As vacancy near the Al2O3/GaAs(001) interface with As termination, 9.4 Å into the GaAs from interface 1, the upper As-terminated (001) face of GaAs against Al2O3, at a site bonded to 4 Ga
functional: HSE06
remark: one site in one model; a metastable level; this method missed its lab check; includes rebonding
Franck–Condon (vertical) charge transition level, +1 → 0, above the GaAs valence band edge: 1.15 eV
structural relaxation energy after vertical charging, q = +1 to q = 0: 0.39 eV
Franck–Condon (vertical) charge transition level, 0 → +1, above the GaAs valence band edge: 0.38 eV
structural relaxation energy after vertical charging, q = 0 to q = +1: 0.38 eV
offset ΔQ of the potential energy minima in the configuration coordinate diagram, +1/0: 5.9 amu^½ Å